monoclinic CaSb2F12 (space group C2)
functional: r2SCAN+rVV10 and r2SCAN
C11: 29.2 GPa
C12: 11.3 GPa
C13: 13.8 GPa
C22: 29.5 GPa
C23: 11.5 GPa
C33: 44.7 GPa

rhombohedral Ag3BiS3 (space group R3c)
functional: DFT-r2SCAN
C11: 52.3 GPa
C12: 30.2 GPa
C13: 26.6 GPa
C33: 31.9 GPa
C44: 11.6 GPa
C14: 0.3 GPa

trigonal BaGaGeH (space group P3m1)
functional: DFT-r2SCAN
C11: 122 GPa
C12: 22.5 GPa
C13: 24.2 GPa
C33: 71.2 GPa
C44: 41.4 GPa
C14: -17.6 GPa

monoclinic ZnBeS2 (space group Cm)
functional: DFT-r2SCAN
C44: 58.0 GPa
C55: 51.6 GPa
C66: 38.1 GPa
C15: 4.9 GPa
C25: 11.9 GPa
C35: -18.1 GPa

trigonal Cd5Se4S (space group P3m1)
functional: r2SCAN+rVV10 and r2SCAN
C11: 75.3 GPa
C12: 48.4 GPa
C13: 41.7 GPa
C33: 85.6 GPa
C44: 12.2 GPa
C14: -0.3 GPa

orthorhombic Zn4MnSe4S (space group Imm2)
functional: r2SCAN and PBEsol+U
C44: 36.7 GPa
C55: 37.1 GPa
C66: 16.4 GPa

orthorhombic CdBeTe2 (space group Pmc2_1)
functional: r2SCAN+rVV10 and r2SCAN
C11: 78.3 GPa
C12: 35.1 GPa
C13: 25.5 GPa
C22: 87.7 GPa
C23: 32.5 GPa
C33: 102 GPa

defect chalcopyrite MnGa2Se4
functional: r2SCAN and PBEsol+U
C16: 1.7 GPa

monoclinic Ba2TiOF6 (space group Cc)
functional: DFT-r2SCAN
C46: 1.6 GPa

orthorhombic K2Zn4Mn2Si4O15 (space group Imm2)
functional: r2SCAN+U and HSE06
C11: 156 GPa
C12: 88.5 GPa
C13: 86.1 GPa
C22: 170 GPa
C23: 64.5 GPa
C33: 147 GPa

orthorhombic IO2F (space group P2_12_12_1)
functional: r2SCAN+rVV10 and r2SCAN
C44: 26.8 GPa
C55: 24.5 GPa
C66: 29.7 GPa

monoclinic Zn3(BO3)(PO4) (space group Cm)
functional: DFT-r2SCAN
C11: 192 GPa
C12: 60.1 GPa
C13: 87.9 GPa
C22: 169 GPa
C23: 57.8 GPa
C33: 166 GPa